Q: What does r²SCAN give for Al on Si's site next to Ti on Si's site in β-Si3N4 (P63/m) (charge -1)?
A: The q$_{Bader}$(N) for one atom 0.9 Å from the defect center is -1.99 e, the q$_{Bader}$(N) for one atom 2.2 Å from the defect center is -2.09 e, the q$_{Bader}$(N) for one atom 2.3 Å from the defect center is -2.32 e, the average Bader charge of 2 Si atoms 2.6 Å from the defect center is 3.08 e, the q$_{Bader}$(N) for one atom 2.7 Å from the defect center is -2.07 e and the q$_{Bader}$(N) for one atom 2.9 Å from the defect center is -2.32 e.

Q: What does r2SCAN on r2SCAN+rVV10 geometries give for an N atom (bonded to N and O) of intact adsorbed N2O on fluorinated m-HfO$_{2}$(001) with 7.6 bridging F/nm² (coverage 0.95 per nm²) (remark: one of several forms of this termination; the surface is metastable, as it has a lower form)?
A: The atoms-in-molecules (AIM) charge on N in the ground state is -0.09 e.

Q: What does r²SCAN give for the vacancy–Be complex ($\mathrm{V_{N}}$–$\mathrm{Be_{Ga}}$) in GaN (charge +2)?
A: The average Bader charge of 3 N atoms 2.2 Å from the defect center is -1.79 e, the average Bader charge of 3 Ga atoms 3.0 Å from the defect center (lower-valued of 2 types at that distance) is 1.50 e, the Ga QTAIM charge (single atom, 3.0 Å from the defect centre, higher-valued of 2 site types there) is 1.63 e, the average Bader charge of 4 Ga atoms 3.2 Å from the defect center is 1.62 e, the average Bader charge of 3 N atoms 3.4 Å from the defect center is -1.59 e and the average Bader charge of 2 Ga atoms 3.6 Å from the defect center is 1.61 e.

Task: estimate the r²SCAN result for the Y–Si complex ($\mathrm{Y_{Al}}$–$\mathrm{Si_{Al}}$) in AlN (charge -1).
Answer: q$_{Bader}$(N) for one atom 3.3 Å from the defect center -2.40 e, q$_{Bader}$(Al) for one atom 3.4 Å from the defect center 2.40 e, q$_{Bader}$(N) for one atom 3.4 Å from the defect center -2.31 e, average Bader charge of 2 Al atoms 3.5 Å from the defect center 2.40 e, q$_{Bader}$(N) for one atom 3.5 Å from the defect center -2.31 e and q$_{Bader}$(Al) for one atom 4.0 Å from the defect center 2.39 e

Q: What does r2SCAN on r2SCAN+rVV10 geometries give for an N atom (in C4H12HfN2; bonded to 2 C and Hf, and to Zr of the surface; one of 2 alike) of the adsorbed product of the step Hf(NMe2)3* → Hf(NMe2)2* + NMe2* (earlier: Hf(NMe2)4 dissociates at its bond to NMe2) on clean monoclinic ZrO$_{2}$($\bar{1}$11) slab (coverage 0.75 per nm²) (remark: the product may have lower forms)?
A: The atoms-in-molecules (AIM) charge on N in the ground state is -1.33 e, the Bader charge on N in the core-hole state, including the charge of the hole is -1.22 e, the adsorbate's uptake of Bader electrons in response to core ionisation (overstates the charge transfer) is 0.26 and the max–min spread in initial-state N 1s chemical shifts among like atoms is 0.20 eV.

Q: What does r2SCAN on r2SCAN+rVV10 geometries give for an N atom (in C12H31MoN4, which has no bond to the surface; bonded to H, 2 C and Mo) of reacted Mo(NtBu)2(NMe2)2 (turned into C12H31MoN4 (with H from the slab, with no bond to the surface)) on ruthenium (0001) bearing a complete H adlayer in the fcc positions (coverage 0.63 per nm²) (remark: other products may be lower; a charge-transfer final state, so the main line may lie higher)?
A: The Bader charge on N in the core-hole state, including the charge of the hole is -1.24 e and the adsorbate's uptake of Bader electrons in response to core ionisation (overstates the charge transfer) is 0.55.